## RuAl(110) with 9.0 F per nm² on its terrace, etch step *RuF3 + *F → RuF4(g) (the Ru is an adatom, and takes F from the terrace), 1.00 nm² cell
rev-vdW-DF2//r2SCAN+rVV10 results
remark: not checked against measurements; includes a rearrangement of the surface; its electronic state is in doubt; other bonds change too; r2SCAN+rVV10's magnetism here may be an artefact; the open-shell product is less sure
desorption energy of the gaseous product: 4.02 eV

## fluorinated alpha-phase Al2O3(0001) carrying 5.1 on-top F and 5.1 bridging F per nm², etch step *AlF2 + *O + HF(g) + H2O(g) → *AlF2-F + *O-H + H2O(g) (HF splitting its H-F bond over AlF2 and O, with H2O as the proton's relay), simulation cell of 1.37 nm²
r2SCAN+rVV10 results
remark: not checked against measurements; a better way to the gas may need less; other bonds change too; the product isn't quite the equation's
desorption energy of the gaseous product: 1.22 eV

## bare β-Si3N4(0001), etch step *Si + *NH2 + HBr(g) → *Si-Br + NH3(g) (HBr turning NH2 into NH3; once the site has reacted with 2 HBr), 1.50 nm² cell
HSE06-D3(BJ)//r2SCAN+rVV10 results
remark: not checked against measurements; a ligand bridges two atoms, which the equation doesn't show; includes a rearrangement after desorption; the surface is metastable, as it has a lower form
desorption energy of the gaseous product: 2.11 eV

## silanol-terminated SiO2(101) in the α-cristobalite structure, αOH = 4.9 OH/nm² (single silanols only), reaction O-H* + Co(acac)2 → O-Co(acac)* + Hacac (first ligand exchange), A = 1.63 nm² per surface cell
ωB97M-V//r2SCAN+rVV10 results
remark: not checked against measurements
desorption energy of the gaseous product: 1.18 eV

## otherwise clean GaN(10-10), strained by +1.5% in its plane, reaction NH3(g) + CH3* → NH2* + CH4(g) (exchange with a surface group; the molecule's H atom bonds to the surface group's C atom, and the rest of the molecule stays on the surface) at a surface Ga atom, a neighbouring N bears H, 1.35 nm² cell
HSE06-D3(BJ)//r2SCAN+rVV10 results
remark: not checked against measurements; includes a rearrangement after desorption
desorption energy of the gaseous product: -0.08 eV

## CuCl(110) surface, ligand transfer Cl* + Htfac → tfac* + HCl (tfac = trifluoroacetylacetonate), which hands tfac to a top Cu atom (originally bonded to 3 Cl), surface area of 1.60 nm² per cell
RPBE//r2SCAN+rVV10 results
remark: not checked against measurements; includes a rearrangement after desorption; the whole slab distorted, so it may not be the real surface
desorption energy of the gaseous product: -0.37 eV

## Ge(100)-(2×1), with one Br on each dimer atom, etch step (*Ge)2GeBr2 → the surface without it + GeBr2(g) (GeBr2 leaving; once the site has reacted with 1 Br2), 1.28 nm² cell
RPBE//r2SCAN+rVV10 results
remark: r2SCAN+rVV10 missed its lab check on desorption; includes the strain of a crowded layer; one ligand starts as a bridge to another atom; other bonds change too
desorption energy of the gaseous product: -0.23 eV

## 4H-SiC(0001) with one OH on each top Si atom, reaction O-H* + SiH3(NiPr2) → O-SiH3* + HNiPr2 (first ligand exchange), A = 0.98 nm² per surface cell
rev-vdW-DF2//r2SCAN+rVV10 results
remark: not checked against measurements; includes a rearrangement after desorption; on the hexagonally stacked one of this polytype's two terraces; the by-product is still bonded
desorption energy of the gaseous product: -0.34 eV

## Si(110):H (1 H per top Si), etch step (*Si)(*SiH)2SiH + Br(g) → (*Si)(*SiH)2Si• + HBr(g) (Br• taking H), simulation cell of 1.25 nm²
RPBE//r2SCAN+rVV10 results
remark: not checked against measurements
desorption energy of the gaseous product: 0.04 eV

## otherwise clean InN(10-10), reaction NH3(g) + C2H5* → NH2* + C2H6(g) (exchange with a surface group; the molecule's H atom bonds to the surface group's C atom, and the rest of the molecule stays on the surface) at a surface In atom, a neighbouring N bears H, 1.61 nm² cell
rev-vdW-DF2//r2SCAN+rVV10 results
remark: not checked against measurements; includes a rearrangement after desorption
desorption energy of the gaseous product: -0.36 eV

## (-111) surface of monoclinic HfO2, hydroxylated with 2.3 terminal and 2.3 bridging OH per nm², reaction O-SiH(NMe2)2* + H2O → O-SiH(NMe2)(OH)* + HNMe2 (co-reactant's ligand exchange; following O-H* + SiH(NMe2)3 → O-SiH(NMe2)2* + HNMe2; the grafted Si is bonded to one O of the surface), in-plane supercell area of 1.31 nm²
RPBE//r2SCAN+rVV10 results
remark: not checked against measurements; includes a rearrangement after desorption; the by-product is still bonded
desorption energy of the gaseous product: -1.06 eV

## hydroxylated bixbyite Y2O3(111), with 3.1 bridging OH per nm², reaction O-H* + O-Y(MeCp)2* → (O)2Y(MeCp)* + MeCpH (later ligand exchange; following O-H* + Y(MeCp)3 → O-Y(MeCp)2* + MeCpH; the grafted Y is bonded to one O and one OH of the surface), in-plane supercell area of 1.94 nm²
RPBE//r2SCAN+rVV10 results
remark: not checked against measurements
desorption energy of the gaseous product: -0.98 eV

## hydroxylated rutile-SnO2(110) carrying 4.7 terminal OH nm⁻² and 4.7 bridging OH nm⁻², reaction O-Ga(NMe2)2* + H2O → O-Ga(NMe2)(OH)* + HNMe2 (co-reactant's ligand exchange; following O-H* + Ga(NMe2)3 → O-Ga(NMe2)2* + HNMe2; the grafted Ga is bonded to one O and one OH of the surface), A = 1.29 nm² per surface cell
HSE06-D3(BJ)//r2SCAN+rVV10 results
remark: not checked against measurements; sensitive to the slab's thickness; the reference surface relaxed to a lower form; the starting surface has a lower form; the surface rearranged as it relaxed
desorption energy of the gaseous product: 1.95 eV